DFT results

We ran r2SCAN+rVV10 on the reaction Hf(OiPr)3* + iPrOH(g) → Hf(OiPr)4* + H* (on O) at a top Hf atom (originally bonded to 6 O) on bare monoclinic HfO2(-111) (1.31 nm² cell) (remark: not checked against measurements; a state may be metastable; crowded by its periodic images; the last uptake includes an O atom's return to its site) and found that its reaction energy of the ligand's uptake is -1.04 eV.
We ran HSE06-D3(BJ)//r2SCAN+rVV10 on the reaction AlI2* + F* + HI(g) → AlI3* + HF(g) at a top Al atom (originally bonded to 3 F and 3 O) on fluorinated alpha-Al2O3(0001), 10.2 F/nm² (1.37 nm² supercell with the surface rebuilt) (remark: not checked against measurements; a state may be metastable; the starting site has a lower form; the surface has many rebuilt forms, and lower ones may exist) and found that its reaction energy of the ligand's uptake is 1.16 eV.
We ran rev-vdW-DF2//r2SCAN+rVV10 on the reaction Al* + F* + Sn(acac)2(g) → Al(acac)* + SnF(acac)(g) at a top Al atom (originally bonded to 5 F) on AlF3 in amorphous form (1.39 nm² slab cell) (remark: not checked against measurements; one site of one small amorphous model) and found that its reaction energy of the ligand's uptake is -0.64 eV.
When the reaction Zr* + F* + Sn(acac)2(g) → Zr(acac)* + SnF(acac)(g) at the added Zr atom (originally bonded to 6 F) on β-ZrF4(100) with one extra ZrF4 unit (1.54 nm² slab cell) is calculated with HSE06-D3(BJ)//r2SCAN+rVV10 (remark: not checked against measurements), the reaction energy of the ligand's uptake is -1.13 eV.